Computed values

Calculations on the (11-20) facet of Be1 Cd1 S1 Se1 in #156 (17.1 Å film) with mTASK yield an electron affinity of 2.25 eV.

Calculations on a thin film exposing the (0001) face of Ge2 Ti1 (about 11 Å thick, with V for the outermost Ti) with r²SCAN yield a magnetic moment per atom of 0.25 μB per atom.

With HSE06, we obtain for the (010) surface of Pd5NiGeSi2 in Amm2 (5.6 Å film) a density of electronic states g(E) within roughly 0.2 eV on either side of the Fermi level of 0.225 states/eV per atom.

Calculations on the Co_{Se}^{0} defect in shandite Co3Sn2Se2 (28-atom cell) with r²SCAN (remark: doubtful) yield a net spin magnetization integrated over the cell of 17.02 μB.

Calculations on the (110) facet of Ru2 Si1 W1 in #123 (8.1 Å film) with r²SCAN yield an average nearest-neighbor distance of 2.494 Å, a height difference between the highest and lowest nuclei in the film of 6.407 Å and a shortest interatomic distance d_min of 2.411 Å.

With PET-MAD-S 1.6 (machine-learned potential), we obtain for the (11-20) facet of Cd1 Mg4 Te5 in #160 (9.1 Å film) a surface energy σ of 0.36 J m⁻².

With r²SCAN+rVV10, we obtain for the Co_{Ag} defect in phi-AgIn2 (1 in 8) a substitution energy of 0.62 eV.

Calculations on the Gd_{La} defect in Al1 Ba1 La1 S4 in #11 (1 in 4) with r²SCAN yield a net spin magnetization integrated over the cell of 7 μB and a largest local spin magnetic moment μ_spin of 7.011 μB.